First-principles data

bare Si(100), with buckled dimers (p(2×2)), N atom (bonded to 2 C, and to Si of the surface) of intact adsorbed pyridine, coverage 0.85 per nm² by PBEsol ΔSCF on r2SCAN+rVV10 geometries (remark: not checked against measurements; less sure, as electrons probably drifted into a level that the hole pulls down) -> core-level N 1s binding-energy shift (relative to N bonded to 2 C in gaseous pyridine) 0.65 eV
the reaction Al(CH3)2* → Al(CH3)* + CH3* on Ni(111) by harmonic transition-state theory on optB88-vdW//rev-vdW-DF2 (remark: the same calculation in rev-vdW-DF2 missed its lab check on barriers) -> log10 of the forward rate coefficient in s⁻¹ at 200 °C 12.1, log10 of the forward rate coefficient in s⁻¹ at 300 °C 12.2, log10 of the forward rate coefficient in s⁻¹ at 400 °C 12.2, log10 of the reverse rate coefficient in s⁻¹ per surface site at 300 °C, for unit coverages of the reacting species 8.7
process GeH3(NiPr2)(g) + e⁻ → GeH3(g) + NiPr2⁺(g, rearranged) + 2e⁻ by ωB97M-V//ωB97X-D3(BJ) (remark: not checked against measurements) -> thermochemical onset at 0 K 8.01 eV
4H-SiC (P63mc), Sn migration by the interstitial mechanism, path: the lowest for long-range travel within one plane, charge 0 by HSE06 (remark: depends on the cell's size; not checked against measurements) -> lowest principal value of the migration dipole tensor, P_saddle − ⟨P_ground⟩ with the ground state averaged over its orientations (positive when it dilates the lattice) -19.9 eV, ΔP2 (ΔP1 ≤ ΔP2 ≤ ΔP3), principal values of the saddle-point elastic dipole minus the orientation-averaged ground-state dipole, positive = expansive -13.4 eV, maximum eigenvalue of the elastic dipole difference P_saddle − ⟨Pgs⟩, with ⟨ ⟩ the average over orientations (positive = expansive) 34.6 eV
an isolated pair of neutral Cu and Hg atoms, lowest electronic state found, the interaction energy over the bare nuclei's repulsion by scalar-relativistic r2SCAN (remark: not checked against measurements) -> Coulomb screening function at an internuclear distance of 1.4 Å 0.00130, Coulomb screening function at an internuclear distance of 1.5 Å 0.000877, Coulomb screening function at an internuclear distance of 1.6 Å 0.000578, Coulomb screening function at an internuclear distance of 1.8 Å 0.000223, Coulomb screening function at an internuclear distance of 2 Å 5.7e-05, Coulomb screening function at an internuclear distance of 2.2 Å -1.52e-05
the gas-phase ion-pair formation e⁻ + PCl2(OEt) → PCl(OEt)⁺ + Cl⁻ + e⁻ by PBE0-D3(BJ)//ωB97X-D3(BJ) (remark: not checked against measurements) -> thermochemical onset at 0 K 7.47 eV
reaction of adsorbed TaF5 with adsorbed Al to form adsorbed TaF4 and adsorbed AlF on the Al-terminated (110) facet of Al3Ta by harmonic transition-state theory on optB88-vdW//rev-vdW-DF2 (remark: the same calculation in rev-vdW-DF2 missed its lab check on barriers) -> lg(kf/s⁻¹) at 200 °C, site-normalised, unit coverages 6.5, lg(kf/s⁻¹) at 300 °C, site-normalised, unit coverages 7.7, lg(kf/s⁻¹) at 400 °C, site-normalised, unit coverages 8.5, log10 of the reverse rate coefficient in s⁻¹ per surface site at 300 °C, for unit coverages of the reacting species 7.1
thiophene adsorbed on bare Ru(0001), associative (non-dissociative) adsorption at 0.99 nm⁻² by rev-vdW-DF2 (remark: at best metastable, as a reacted form is lower in r2SCAN+rVV10) -> min. d(S–Ru), adsorbate S to surface Ru 2.36 Å